According to MACE-MPA-0 (machine-learned potential), MoWReO9 (P2/m, monoclinic) has an incompressibility of 157 GPa.
According to MACE-MPA-0 (machine-learned potential), Al3RuTi2 (I-4m2, tetragonal) has an incompressibility of 124 GPa.
At the rev-vdW-DF2 level, sulfur (S) (Pm-3m, cubic) shows an incompressibility of 85 GPa. Measurements on S (orthorhombic, Fddd) find a bulk modulus of 7.61 GPa.
At the PET-OMAD-S (machine-learned potential) level, Ru3NbTi2 (Cmmm, orthorhombic) shows an incompressibility of 218 GPa.
According to PBEsol, MoGeSi (I4mm, tetragonal) has an incompressibility of 198 GPa.
According to EAM (force field), Cu2Ni5Co (Pm, monoclinic) has an incompressibility of 163 GPa.
According to PET-OMat-S (machine-learned potential), SnIn3AgCu3 (Pmm2, orthorhombic) has an incompressibility of 63 GPa.
At the PBEsol level, GaIn3AsP3 (Pm, monoclinic) shows an incompressibility of 67 GPa.
According to PET-MAD-S 1.6 (machine-learned potential), Ga2InSb3 (I-4m2, tetragonal) has an incompressibility of 45 GPa.
According to PET-MAD-S 1.6 (machine-learned potential), GaInAlPSb2 (C2221, orthorhombic) has an incompressibility of 54 GPa.
At the MACE-MPA-0 (machine-learned potential) level, AlAg (P4/mmm) shows an incompressibility of 77 GPa.
According to PBEsol, In2Ga3As2N3 (C2) has an incompressibility of 109 GPa.
At the PBEsol level, Co3Ni3Cd2N2 (Pmmm) shows an incompressibility of 209 GPa.
According to PET-OMat-S (machine-learned potential), Nb5TeSeS2 (Cm, monoclinic) has an incompressibility of 110 GPa.
At the PET-MAD-S 1.6+D3(BJ) (machine-learned potential) level, BiSbSeTe2 (C2/m) shows an incompressibility of 35 GPa.
At the PET-OMat-S (machine-learned potential) level, InGaNAs (P3m1) shows an incompressibility of 67 GPa.